First-principles data

compound	case	functional	remark	result
breakdown of CH₂C(C)O already adsorbed on ruthenium (10-11) into CH₂* and CCO*	-	r²SCAN+rVV10//rev-vdW-DF2	the same calculation in rev-vdW-DF2 missed its lab check	activation barrier from the adsorbed reactant 0.80 eV
gaseous SiMe2F2	name: difluorodimethylsilane	CCSD(T)//ωB97X-D3(BJ)	not checked against measurements	vertical ionization energy 11.56 eV; adiabatic ionization energy 10.63 eV